Computed values

crystal; space group; case; functional; remark; result
monoclinic CsAg3Te2; C2/m; -; PBEsol; -; mean atomic volume 36.9 A^3/atom
GaAlO2; R-3m; F substituting for O, 1 in 14; SevenNet-l3i5+D3(BJ) (machine-learned potential); -; substitution energy E_sub 0.00 eV
rhombohedral MgCd3STe3 (11-20); R3m; 8.9 Å thick film; HSE06; -; γ_surf 0.23 J/m²
NbCu2Zn3; P4/mmm; (110) surface, 4.0 Å film; HSE06; -; density of states within about 0.2 eV of the Fermi energy 0.455 states/eV per atom
tetragonal CrCo5As; P4/mmm; -; r2SCAN; doubtful; "unit cell dimension a 3.633 angstrom; c-axis length 6.197 angstrom"
hexagonal ordered Ba0.5Ca0.5S (11-20); P6_3/mmc; 10.4 Å thick film; r2SCAN+rVV10+SOC; -; γ_surf 0.86 J/m²
cubic Li2MgIr; P-43m; -; r2SCAN-L; -; density of states within about 0.4 eV of the Fermi energy 0.329 states/eV per atom
tetragonal CrMn2Ga (110); P4/mmm; 8.0 Å thick film; PBEsol; doubtful; magnetization M 0.54 μ_B/atom